Calculated properties

Sn substituting for Zr (next to 2 C and 4 N) in HfZrCN in P4mm (1 in 12) was studied in r2SCAN, where its a-axis length equals 3.270 Å, its lattice parameter c equals 13.84 Å, its avg. dopant–NN distance (6 neighbors) equals 2.297 Å and its relative variation of the volume per atom equals 0.210 %.

Within r2SCAN, Au substituting for Mg in MgScZnIn in F-43m (1 in 8) is found to have an a-axis length of 6.810 Å, an avg. dopant–NN distance (8 neighbors) of 2.901 Å and a relative variation of the volume per atom of -0.816 %.

tetragonal BeMgP₄Sn₂ in I-4 was studied in r2SCAN, where its a-axis length equals 5.613 Å and its lattice parameter c equals 11.32 Å.

Within r2SCAN, a substitutional F impurity at the B site in hexagonal AlB₂ in P6/mmm (1 in every 36 substituted) is found to have an a-axis length of 3.013 Å, a lattice parameter c of 3.292 Å, an avg. dopant–NN distance (3 neighbors) of 1.943 Å and a relative variation of the volume per atom of 2.080 %.

Within r2SCAN, Zr2SnGe in Pmc21 is found to have an a-axis length of 4.083 Å, a b of 5.615 Å, a lattice parameter c of 7.305 Å, a density ρ of 7.413 g/cm^3, a mean nearest-neighbor separation of 2.779 Å and a mean Sn–neighbor distance (9 nearest neighbors) of 2.920 Å.

Within PBEsol, a substitutional In impurity at the Ga site (site 2 of 2) in monoclinic Ga₃Sc₅ in C2/m (1 in every 12 substituted) is found to have an a-axis length of 8.034 Å, a b of 13.91 Å, a lattice parameter c of 5.868 Å, an avg. dopant–NN distance (9 neighbors) of 3.006 Å and a relative variation of the volume per atom of 1.103 %.

tetragonal Hf₄RhZr in P4/mmm was studied in r2SCAN, where its a-axis length equals 3.225 Å, its lattice parameter c equals 11.89 Å, its density ρ equals 12.19 g/cm^3, its mean nearest-neighbor separation equals 2.961 Å and its minimum distance between any two atoms equals 2.808 Å.

Within r2SCAN, monoclinic AgAs₂ in P2₁/c is found to have an a-axis length of 6.410 Å, a b of 5.495 Å, a lattice parameter c of 8.441 Å, a density ρ of 6.237 g/cm^3, a mean nearest-neighbor separation of 2.486 Å and an angle between the a and c axes of the conventional cell of 112.6 °.

Within r2SCAN, a substitutional Sr impurity at the Na site in triclinic B₂Na₂Se₇ in P-1 (1 in every 8 substituted) is found to have an a-axis length of 6.725 Å, a b of 8.283 Å, a lattice parameter c of 11.25 Å, an avg. dopant–NN distance (10 neighbors) of 3.403 Å and a relative variation of the volume per atom of 0.853 %.

A substitutional S impurity at the O site (site 2 of 3) in orthorhombic Ba₂O₅Sc₂ in Pbam (1 in every 20 substituted) was studied in HSE06, where its a-axis length equals 5.975 Å, its b equals 11.75 Å, its lattice parameter c equals 4.139 Å, its avg. dopant–NN distance (2 neighbors) equals 2.416 Å and its relative variation of the volume per atom equals 3.690 %.

A substitutional Ge impurity at the Sb site (site 6 of 6) in monoclinic Al₅InSb₆ in Pm (1 in every 12 substituted) was studied in r2SCAN, where its a-axis length equals 7.578 Å, its b equals 4.374 Å, its lattice parameter c equals 10.80 Å, its avg. dopant–NN distance (4 neighbors) equals 2.497 Å and its relative variation of the volume per atom equals -1.934 %.

rhombohedral AlIn₃PSb₃ in R3m was studied in r2SCAN, where its a-axis length equals 4.454 Å and its lattice parameter c equals 43.74 Å.

A substitutional La impurity at the Y site (next to 6 S) in trigonal S₂SeY₃ in P-3m1 (1 in every 12 substituted) was studied in r2SCAN, where its a-axis length equals 3.985 Å, its lattice parameter c equals 9.774 Å, its avg. dopant–NN distance (6 neighbors) equals 2.885 Å and its relative variation of the volume per atom equals 1.754 %.

Within r2SCAN, tetragonal Mg₄NiSc₅ in P4/mmm is found to have an a-axis length of 3.222 Å, a lattice parameter c of 21.05 Å, a density ρ of 2.892 g/cm^3, a mean nearest-neighbor separation of 3.049 Å and a minimum distance between any two atoms of 2.723 Å.

An isolated sheet of CoSTe was studied in r2SCAN, where its a-axis length equals 3.364 Å and its thickness between the outermost atoms equals 2.799 Å.

A substitutional Sb impurity at the Se site in a sheet of I₂Mg₂Se (1 in every 7 substituted) was studied in HSE06, where its a-axis length equals 4.071 Å, its thickness between the outermost atoms equals 6.536 Å, its avg. dopant–NN distance (6 neighbors) equals 2.928 Å and its areal strain based on area per atom equals 2.373 %.

Within r2SCAN, a substitutional Ir impurity at the Co site (site 2 of 3) in hexagonal Co₄MoNb in P-6m2 (1 in every 24 substituted) is found to have an a-axis length of 4.772 Å, a lattice parameter c of 7.753 Å, an avg. dopant–NN distance (6 neighbors) of 2.467 Å and a relative variation of the volume per atom of 5.919 %.

Within r2SCAN, tetragonal MgSn₄Te₅ in I4/m is found to have an a-axis length of 9.950 Å, a lattice parameter c of 6.325 Å, a density ρ of 6.031 g/cm^3, a mean nearest-neighbor separation of 3.065 Å and a mean Mg–neighbor distance (6 nearest neighbors) of 3.058 Å.

Within r2SCAN, a substitutional Si impurity at the As site (next to 3 Al and 1 Ga) in monoclinic Al₄As₄GaP in Cm (1 in every 20 substituted) is found to have an a-axis length of 6.891 Å, a b of 19.96 Å, a lattice parameter c of 3.975 Å, an avg. dopant–NN distance (4 neighbors) of 2.417 Å and a relative variation of the volume per atom of 0.087 %.

A substitutional Sn impurity at the Ga site (12-fold site) in hexagonal Ga₂Ir in P-62m (1 in every 18 substituted) was studied in r2SCAN, where its a-axis length equals 7.042 Å, its lattice parameter c equals 3.202 Å, its avg. dopant–NN distance (12 neighbors) equals 2.902 Å and its relative variation of the volume per atom equals 3.059 %.

Within r2SCAN, a substitutional Ge impurity at the As site (8-fold site) in orthorhombic As₄Ti₄Zr₃ in Immm (with 25% germanium) is found to have an a-axis length of 3.628 Å, a b of 7.726 Å, a lattice parameter c of 14.08 Å, an avg. dopant–NN distance (8 neighbors) of 2.636 Å and a relative variation of the volume per atom of 0.765 %.

V3CrSe8 in R-3m was studied in rVV10, where its a-axis length equals 6.784 Å and its lattice parameter c equals 19.01 Å.

Within r2SCAN, tetragonal Ba₅Bi₂OTe in P4/mmm is found to have an a-axis length of 5.256 Å and a lattice parameter c of 12.90 Å.

Within r2SCAN, a substitutional Te impurity at the Bi site in rhombohedral Bi₂Cs₂HgRb₂ in R-3m (1 in every 8 substituted) is found to have an a-axis length of 6.396 Å, a lattice parameter c of 32.92 Å, a mean distance between the dopant and the closest atom of 2.966 Å and a relative variation of the volume per atom of 0.450 %.